Computed values

crystal & symmetry & system & theory & remark & result \\
\hline
Bi2RuFeO6 & R3, rhombohedral & -1.2% biaxial strain in the (0001) plane & GGA-PBE & not the ground state; doubtful & spin polarisation in the vicinity of the Fermi level 38.56 %; total energy per atom referenced to zero strain 2.499 meV atom⁻¹ \\
Hf2Ru2VN5 & I4/mmm, tetragonal & - & LAK & - & spin polarisation in the vicinity of the Fermi level 64.20 %; largest on-site spin moment 1.401 Bohr magnetons \\
MnVO3 & R3c, rhombohedral & - & GGA-PBEsol & doubtful: two programs disagree under PBEsol & spin polarisation in the vicinity of the Fermi level 91.43 % \\
RuIr & Pm-3m & on the lattice of RuTa & GGA-PBE & - & spin polarisation in the vicinity of the Fermi level -21.07 %; largest on-site spin moment 1.054 Bohr magnetons \\